DFT results

Q: What does PBE0 give for InGaTe2 [I222] (remark: doubtful: it includes the strain energy of another functional's geometry)?
A: The energy of mixing from InTe and GaTe in the I4/mcm structure is 7.471 meV/atom.

Q: What does DFT-LDA give for tetragonal GaIn₃Te₄ [I422] (remark: doubtful: it includes the strain energy of another functional's geometry)?
A: The energy of mixing from InTe and GaTe in the I4/mcm structure is 27.12 meV/atom.

Task: estimate the PET-MAD-S 1.6 (machine-learned potential) result for tetragonal Ga₃InTe₄ [I-42m] (remark: doubtful: the cell and its end members may not have kept one structure).
Answer: energy of mixing from InTe and GaTe in the I4/mcm structure 27.52 meV/atom